Mn4FeAl5 (P4/mmm)
functional: PBEsol+DMFT
largest lasting magnetic moment of any d shell in the paramagnetic regime: 2.226 Bohr magnetons
largest instantaneous d-shell moment m_inst: 2.737 Bohr magnetons

Hf6Ni2CO (C2/m)
functional: r²SCAN
average distance between C and its 6 nearest neighbours: 2.274 Å
average distance between O and its 6 nearest neighbours: 2.293 Å

Ti4GaSiC2 (P-6m2), mercury-on-gallium substitution (HgGa), 1-in-4 replacement
functional: DFT-LDA
remark: doubtful: it includes the strain energy of another functional's geometry
ΔE_sub: 0.7 eV

Sc2Bi2Sb2Te9 (Cm), isolated sheet, 2-layer
functional: HSE03
electron affinity χ: 4.1 eV

Ba2Bi2O2Te3 (C2/m), neutral barium vacancy (VBa), 27-atom cell, chemical potentials of the pure elements
functional: HSE
remark: doubtful: it includes the strain energy of another functional's geometry
defect formation enthalpy ΔHf: 7.1 eV

MgSnIn4S8 (R3m), thallium-on-indium substitution (TlIn) (4-fold site), 1-in-8 replacement
functional: DFT-LDA
density of states N(E) averaged over approximately EF ± 0.4 eV: 0.175 states/eV per atom

TlPdF3 (Pm-3m), neutral thallium vacancy (VTl), cell size N_atoms = 40
functional: mTASK
density of states N(E) averaged over approximately EF ± 0.4 eV: 0.243 states/eV per atom

CuHf2Bi3 (P-4m2), neutral Bi vacancy (5-fold site), 24-atom cell
functional: r²SCAN
density of states N(E) averaged over approximately EF ± 0.4 eV: 0.496 states/eV per atom